DFT results

| formula | symmetry | case | method | remark | result |
|---|---|---|---|---|---|
| Co2Ni4Al9 | R3 | - | PET-OMat-S (machine-learned potential) | - | compression modulus 133 GPa |
| Hf<sub>2</sub>SnS<sub>4</sub>Se<sub>2</sub> | P3m1 | neutral point defect V<sub>S</sub> (site 3 of 4), 36-atom cell, from the pure elements | GAM | doubtful: it includes the strain energy of another functional's geometry | E<sub>form</sub> 0.90 eV |
| tetragonal CeC2 | I4/mmm | (110) surface, 7.9 Å film | PBEsol | - | surface formation energy 0.85 J/m^2 |
| TiNb<sub>2</sub>N<sub>3</sub>(11-20) surface | P-6m2 | 8.7 Å film | BEEF-vdW | - | vacuum work function 4.21 eV |
| Fe<sub>2</sub>Ir<sub>3</sub>Zn(101) surface | P4/mmm | 5.2 Å film | r2SCAN | doubtful | vacuum work function 4.68 eV |
| Mn<sub>2</sub>FeTaO<sub>6</sub> | R3 | neutral point defect Mn<sub>Fe</sub>, 40-atom cell | LAK | - | M<sub>tot</sub> per cell 21 μB; maximum local spin moment 4.477 μB |
| ReSTe | P-1 | two-dimensional crystal, 3 layers | TASK | - | calculated band-gap energy 1.15 eV |
| NbVAu10 | C2/m | - | r2SCAN | not the ground state | average DOS within approximately ±0.4 eV of the Fermi level 0.538 states/eV per atom; electron spin polarization in an energy window around E<sub>F</sub> 3.59 %; maximum local spin moment 2.639 μB |
| TiNi<sub>2</sub>Ga | P4/mmm | - | HSE12+SOC | - | average DOS within approximately ±0.2 eV of the Fermi level 0.414 states/eV per atom; ⟨v<sub>F</sub>⟩ 4.099 10⁵ m/s |
| FePd<sub>3</sub>Cu(001) surface | Cmcm | 3.9 Å film | GAM | - | vacuum work function 4.65 eV |
| ZnAl<sub>3</sub> | P4/mmm | - | HISS | - | calculated band-gap energy 0.00 eV |
| Sn8Se7S | P1 | - | rev-vdW-DF2 | - | E<sub>f</sub> -0.49 eV/atom |
| ZrW<sub>4</sub>Mo<sub>5</sub>(101) surface | P4/mmm | 9.3 Å film | HISS | - | average DOS within approximately ±0.2 eV of the Fermi level 0.616 states/eV per atom |
| Ga<sub>4</sub>BP<sub>4</sub>Sb(11-20) surface | R3m | 7.6 Å film | HSE06 | - | calculated band-gap energy 1.03 eV |
| PdCu4Zn5 | P4/mmm | (110) surface, 8.3 Å film | PBEsol | doubtful | average DOS within approximately ±0.2 eV of the Fermi level 0.412 states/eV per atom |
| CuAu<sub>2</sub>Sn<sub>4</sub> | P-1 | - | SOGGA | - | calculated band-gap energy 0.00 eV |